Simulation summary

α-Al2O3, La_Al-C_Al, charge state +1, C1 symmetry; PBEsol at r²SCAN's lattice; mean distance from C to 3 O neighbours (for the defect's C): 1.299 Å